First-principles data

1. tetragonal Ga₂Sc₄O in I4/mmm, (100) surface plane, 6.3 Å slab: DFT (r2SCAN) electronic DOS in a window of about ±0.2 eV centered on the Fermi energy 0.997 states/eV per atom
2. orthorhombic GaNi₂La₂ in Cmmm, (100) surface plane, 9.8 Å slab: DFT-PBEsol electronic DOS in a window of about ±0.2 eV centered on the Fermi energy 0.817 states/eV per atom
3. monoclinic Sn₂Pd₃Au₂ in C2/m, (001) surface plane, 13.1 Å slab: r2SCAN+SOC electronic DOS in a window of about ±0.2 eV centered on the Fermi energy 0.363 states/eV per atom
4. monoclinic Al₂GaTi₃ in C2/m, (100) surface plane, 4.2 Å slab: DFT-PBEsol electronic DOS in a window of about ±0.2 eV centered on the Fermi energy 1.471 states/eV per atom
5. monoclinic Y₆BS₅ in C2/m, (010) surface plane, 11.6 Å slab: DFT (r2SCAN) electronic DOS in a window of about ±0.2 eV centered on the Fermi energy 0.453 states/eV per atom
6. rock-salt NpTe, (110) surface plane, 8.6 Å slab: DFT-PBEsol electronic DOS in a window of about ±0.2 eV centered on the Fermi energy 4.295 states/eV per atom, largest on-site spin moment 4.053 μ_B
7. MnTa, (110)-oriented film, ~13 Å thick: rMS-RPBEl electronic DOS in a window of about ±0.2 eV centered on the Fermi energy 0.623 states/eV per atom
8. tetragonal AlWTa₂ in P4/mmm: DFT (r2SCAN) electronic DOS in a window of about ±0.2 eV centered on the Fermi energy 0.491 states/eV per atom, avg. Fermi velocity vF 3.871 10⁵ m/s
9. tetragonal Ir₂ThGe₂ in P4/nmm: HSE12s+SOC (remark: doubtful) electronic DOS in a window of about ±0.2 eV centered on the Fermi energy 0.390 states/eV per atom
10. Sc4ZrN4 in I4/m: BEEF-vdW electronic DOS in a window of about ±0.2 eV centered on the Fermi energy 0.326 states/eV per atom
11. tetragonal NiNbSi₂ in P4/nmm: HISS electronic DOS in a window of about ±0.2 eV centered on the Fermi energy 0.244 states/eV per atom, spin polarization around the Fermi energy -14.69 %, largest on-site spin moment 0.571 μ_B
12. monoclinic Au₂Ca₅ in C2/c, (001) surface plane, 3.8 Å slab: TASK electronic DOS in a window of about ±0.2 eV centered on the Fermi energy 0.447 states/eV per atom
13. BaRhIn2 in Cmcm, (001) surface, 8.0 Å film: rMS-RPBEl electronic DOS in a window of about ±0.2 eV centered on the Fermi energy 0.583 states/eV per atom
14. trigonal AlPd₆La₂ in P3̄m1, (101̄0) surface plane, 9.9 Å slab: HSE12s electronic DOS in a window of about ±0.2 eV centered on the Fermi energy 0.366 states/eV per atom
15. tetragonal NiCoFe₃Mn in P4mm, (110) surface plane, 3.5 Å slab: DFT (r2SCAN) electronic DOS in a window of about ±0.2 eV centered on the Fermi energy 0.717 states/eV per atom, largest on-site spin moment 3.901 μ_B
16. tetragonal Cu₂AgMg in I4̄m2, (100) surface plane, 5.8 Å slab: DFT-PBEsol electronic DOS in a window of about ±0.2 eV centered on the Fermi energy 0.353 states/eV per atom
17. Zr2Ti2BiSb in I4mm, (100) surface, 7.9 Å film: DFT (r2SCAN) electronic DOS in a window of about ±0.2 eV centered on the Fermi energy 1.156 states/eV per atom
18. tetragonal CoUP₂ in P4/nmm, (100) surface plane, 5.5 Å slab: DFT-PBEsol electronic DOS in a window of about ±0.2 eV centered on the Fermi energy 1.651 states/eV per atom, spin polarization around the Fermi energy 56.84 %, largest on-site spin moment 1.978 μ_B
19. USi2 in I41/amd: BEEF-vdW electronic DOS in a window of about ±0.2 eV centered on the Fermi energy 1.872 states/eV per atom
20. monoclinic Mn₂TaS₆ in C2/m: r2SCAN+rVV10 electronic DOS in a window of about ±0.2 eV centered on the Fermi energy 0.497 states/eV per atom, spin polarization around the Fermi energy 11.51 %, largest on-site spin moment 3.041 μ_B
21. orthorhombic NpSi in Cmcm, (001) surface plane, 13.6 Å slab: DFT-PBEsol electronic DOS in a window of about ±0.2 eV centered on the Fermi energy 2.119 states/eV per atom
22. tetragonal FeTaZr₂ in P4mm: DFT-PBEsol electronic DOS in a window of about ±0.2 eV centered on the Fermi energy 1.004 states/eV per atom, avg. Fermi velocity vF 2.822 10⁵ m/s, spin polarization around the Fermi energy 3.19 %, G_Hill 45.60 GPa, Young's modulus (Voigt–Reuss–Hill average) 123.3 GPa, elastic stiffness constant C11 230.4 GPa
23. tetragonal Ga₂Ni₅Si in I4/mmm, (100) surface plane, 3.6 Å slab: hybrid DFT (HSE06) (remark: doubtful) electronic DOS in a window of about ±0.2 eV centered on the Fermi energy 0.405 states/eV per atom
24. U2TlSe6 in Immm: DFT (LDA) electronic DOS in a window of about ±0.2 eV centered on the Fermi energy 1.640 states/eV per atom, spin polarization around the Fermi energy 92.15 %, largest on-site spin moment 1.667 μ_B
25. GdNiAl in P-62m: hybrid DFT (HSE06) electronic DOS in a window of about ±0.2 eV centered on the Fermi energy 0.552 states/eV per atom, spin polarization around the Fermi energy 2.02 %, largest on-site spin moment 7.157 μ_B
26. Pd5Zn4Al in P4/mmm, (110) surface, 4.4 Å film: r2SCAN+SOC electronic DOS in a window of about ±0.2 eV centered on the Fermi energy 0.420 states/eV per atom
27. orthorhombic Cu₅Pd₆Ta in Cmmm, (010) surface plane, 5.9 Å slab: DFT-PBEsol electronic DOS in a window of about ±0.2 eV centered on the Fermi energy 0.316 states/eV per atom
28. HfN, (112̄0)-oriented film, thickness of about 8 Å, with substitution of the outermost Hf by Ti: HSE12 electronic DOS in a window of about ±0.2 eV centered on the Fermi energy 0.221 states/eV per atom
29. monoclinic TaCs₂Br₂I₄ in C2/m, (110) surface plane, 12.9 Å slab: DFT-PBEsol electronic DOS in a window of about ±0.2 eV centered on the Fermi energy 1.030 states/eV per atom
30. Fe2CoNi in R3m, (11-20) surface, 6.2 Å film: hybrid DFT (HSE06) (remark: doubtful: the cells may differ in a second way, such as a distortion that only some of them made, so their differences needn't come from the stated change) electronic DOS in a window of about ±0.2 eV centered on the Fermi energy 0.169 states/eV per atom, spin polarization around the Fermi energy 34.65 %
31. perovskite IrSrO₃ in Pnma, (100) surface plane, 11.2 Å slab: DFT (LDA) (remark: doubtful: the cells may differ in a second way, such as a distortion that only some of them made, so their differences needn't come from the stated change) electronic DOS in a window of about ±0.2 eV centered on the Fermi energy 0.759 states/eV per atom
32. tetragonal Pd₂RhV₂ in I4/mmm: vdW-DF2 electronic DOS in a window of about ±0.2 eV centered on the Fermi energy 0.776 states/eV per atom